Compound & Symmetry & Functional & Result & measured \\
\hline
AgI & Cmcm & r2SCAN & electron effective mass 0.23 mₑ & AgI (phase not stated): electron mass = 0.53 m_e (weighted average over directions) \\
Na2LiAlF6 & Fm-3m & HSE06 & calculated electronic band gap 9.22 eV & - \\